Simulation summary

[r2SCAN] TlCuHfS3 [Cmcm]: dimensionless Fröhlich parameter α (electrons) = 1.87, electron Fröhlich polaron binding energy E_pol = 47.9 meV, dimensionless Fröhlich parameter α (holes) = 2.12, hole Fröhlich polaron binding energy E_pol = 52.7 meV, ⟨ħω_LO⟩ = 26 meV, clamped-ion dielectric constant ε∞ for polaron modeling = 8.73